{"formula": "CuNpRbS3", "sg": "Cmcm", "xc": "r2SCAN", "net spin moment [μB/atom]": 0.50}